Calculations on the bond scission N2H4(a) → NH2NH(a) + H(a) on Mo(110) with an ethylbenzene adlayer of 1.1 molecules/nm² (1.75 nm² cell, PhEt: ethylbenzene) with rev-vdW-DF2 (remark: this method missed its lab check on clean surfaces' barriers; any barrier to entering the layer is left out) yield an energy of the transition state relative to the gas-phase reactant of -1.05 eV.